DFT results

amorphous SiO2 with 4.1 Si-CH3 groups/nm², O atom (in CH2O2; bonded to H and C) of reacted HCOOH (turned into C2H5O2 (with CH3 from the slab, on Si)), coverage = 0.69/nm2; HSE06 ΔSCF on r2SCAN+rVV10 geometries (remark: its lab check passed, but had no case like this; one small patch, and a learned potential made the glass; other products may be lower); O 1s core ionization energy (relative to the vacuum level of the surface with no adsorbate, calibrated using one experimental peak) 538.17 eV; binding energy offset of the oxygen 1s photoemission peak from the substrate's own peak 0.89 eV
amorphous InGaZnO4 (a-InGaZnO4), O atom (neighbours Zn at 2.01 Å (which has 5 O), In at 2.08 Å (5 O), In at 2.16 Å (5 O), Ga at 2.16 Å (4 O); 2.57 Å from the defect) at an O vacancy holding one H (charge +1; as H on metal; the missing O was bonded to 1 In, 2 Ga and 1 Zn; nearest metals Ga at 1.9 Å, Zn at 2.1 Å, In at 2.3 Å, Ga at 2.5 Å and Ga at 2.9 Å); HSE06 ΔSCF on r2SCAN geometries (remark: not checked against measurements; a learned potential made the glass; without the cell's charged background, about 0.2 eV higher per unit of positive charge); O 1s binding energy relative to the average for oxygen in the defect-free film -0.12 eV
α-aluminum(III) oxide (space group R-3c, rhombohedral), germanium replacing aluminum, charge 0, spin 1/2, about C3 symmetry, nucleus: Al with 6 O at 1.86 to 1.97 Å, 2.75 Å from the atom with the most spin; r2SCAN on HSE06 geometries (remark: this charge is never the stable one); ²⁷Al CQ 2.24 MHz; Voronoi atomic spin population ρ -0.001 electrons
elemental silicon (Si) (space group Fd-3m, cubic), lattice Si atom given an initial recoil energy, E_PKA = 20.6 eV, one run, T = 0 K, 144 atoms, CN = 4 (Si), initial velocity along [-0.17 -0.23 1], 39° off the PKA→bonded neighbor vector, impact parameter b = 1.5 Å to Si 1.8 Å ahead; r2SCAN molecular dynamics; PKA displacement magnitude Δr(t = 37.35 fs) 3.28 Å; PKA displacement magnitude Δr(t = 56.64 fs) 3.89 Å; PKA displacement magnitude Δr(t = 84.35 fs) 4.00 Å
the reaction MoOF4* + Al* → MoOF3* + AlF* on Mo(110); harmonic transition-state theory on RPBE//rev-vdW-DF2; log10 of the forward reaction rate per site in s⁻¹ at unit coverages and 200 °C 10.2; log10 of the forward reaction rate per site in s⁻¹ at unit coverages and 300 °C 10.7; log10 of the forward reaction rate per site in s⁻¹ at unit coverages and 400 °C 11.0; log10 kb (s⁻¹ per site, unit coverages) at 300 °C -5.8
hafnium(IV) oxide (HfO2) (space group P21/c, monoclinic), baddeleyite phase, a < b < c, β = 100°, equibiaxial tensile strain in the (010) plane, relaxed along the plane normal; r2SCAN; true stress averaged over the two in-plane directions at ε_biax = 0.8% 2.18 GPa; true stress averaged over the two in-plane directions at ε_biax = 2% 5.99 GPa; true stress averaged over the two in-plane directions at ε_biax = 3% 9.22 GPa; true stress averaged over the two in-plane directions at ε_biax = 4% 12.2 GPa
Ru(PhEt) adsorbed on Ru(10-11), PhEt: ethylbenzene; RPBE//rev-vdW-DF2 (remark: the same calculation in rev-vdW-DF2 missed its lab check); E_form (ref. Ru(s), CH4(g), H2(g)) 8.25 eV
In-Ga-Zn oxide (amorphous, 4:1:1 metal atomic ratio), O atom (bonded to 3 In and 1 Zn; 3.47 Å from the defect) at an O vacancy holding two H (charge +2; as one H on metal and a hydroxyl; the missing O was bonded to 3 In and 1 Ga; nearest metals In at 2.2 Å, In at 2.2 Å, In at 2.3 Å, Ga at 2.4 Å and In at 3.1 Å); HSE06 on r2SCAN geometries (remark: such values missed their lab check; a learned potential made the glass); C_Q(¹⁷O) 3.02 MHz